Within r2SCAN+rVV10, the reaction 4 PC8H18O3* → P2C16H34O5* + PC8H19O3* + PC8H17O3* + H2O* at a full inhibitor layer of octylphosphonic acid (bound by OctPO3H2 → PC8H18O3* + ½ H2; 5.0 per nm²) on clean TiN(100) (1.78 nm² surface unit cell) (remark: this method missed its lab check on layers' densities and losses; other bonds change too; the products may lie far above their lowest places) is found to have an energy of reaction to the adsorbed products of 1.47 eV.
The reaction C5H7O2* + H2O → Hacac + OH* at a full inhibitor layer of acetylacetone (enol) (bound by Hacac + OH* → C5H7O2* + H2O; 3.3 per nm²) on a-HfO2 with a surface OH coverage of 6.7 per nm² (in-plane cell area 1.19 nm², pressure of the gas 10 Pa) was studied in transition-state theory on ωB97M-V//r2SCAN+rVV10 (remark: r2SCAN+rVV10 missed its lab check on layers' densities and losses; a lower path may exist; one patch of a glass that a learned potential made; the loss may only thin the layer; the saddle may be that of another motion), where its log10(net TOF / s⁻¹) at 150 °C, without competing reactions equals -12.7, its log10(net TOF / s⁻¹) at 250 °C, without competing reactions equals -10.1, its log10(net TOF / s⁻¹) at 350 °C, without competing reactions equals -8.3 and its log10(net TOF / s⁻¹) at 450 °C, without competing reactions equals -7.0.
Within transition-state theory on r2SCAN+rVV10, the reaction O-H* + Ru(EtCp)(NC4H4) → O-Ru(EtCp)* + pyrrole (Ru(EtCp)(NC4H4) = (ethylcyclopentadienyl)(pyrrolyl)ruthenium) at a full inhibitor layer of (dimethylamino)trimethylsilane (bound by SiMe3(NMe2) + H* → SiC3H9* + C2H7N; 2.8 per nm²) on a-SiO2 with a surface OH coverage of 4.1 per nm² (in-plane cell area 1.45 nm², pressure of the gas 10 Pa) (remark: not checked against measurements; one patch of a glass that a learned potential made; the slab has a lower form; with estimated vibrations) is found to have a log10(net TOF / s⁻¹) at 150 °C, without competing reactions of -9.4, a log10(net TOF / s⁻¹) at 250 °C, without competing reactions of -6.9 and a log10(net TOF / s⁻¹) at 350 °C, without competing reactions of -5.3.
The reaction Ru(tmm)(CO)3 → Ru(tmm)(CO)3* (between the inhibitors; Ru(tmm)(CO)3 = tricarbonyl(trimethylenemethane)ruthenium) at a full inhibitor layer of acetone (bound by acetone → C3H5O* + ½ H2; 4.4 per nm²), less one molecule per cell, on bare Ru(0001) slab (1.57 nm² surface unit cell) was studied in rev-vdW-DF2//r2SCAN+rVV10 (remark: not checked against measurements; a lower path may exist; the inhibitors move aside, over an unknown barrier; the top may be a constrained point on the way into the layer), where its E_TS relative to the separated reactants equals 0.24 eV and its activation barrier relative to the adsorbed state equals 0.90 eV.